DFT results

Formula, System, Theory, Remark, Result
V_O near the a-Al2O3/a-InGaZn4O7 interface, "3.7 Å into the amorphous InGaZn4O7 from interface 1, at a site bonded to 1 In + 3 Zn", HISS, one site in one model; the glass itself may hold the carrier; not converged with the cell's size; a lower structure may be missing; the same calculation in HSE06 missed its lab check, Fermi level above the amorphous InGaZn4O7 VBM at which charge states +2 and 0 have equal formation energy 2.63 eV
V_O with added N near the a-HfO2/a-InGaZn4O7 interface, 0.2 Å into the amorphous HfO2 from interface 1, r2SCAN meta-GGA, one site in one model; a metastable level in HSE06; the glass itself may hold the carrier; the same calculation in HSE06 missed its lab check, Fermi level above the amorphous InGaZn4O7 VBM at which charge states 0 and -1 have equal formation energy 1.04 eV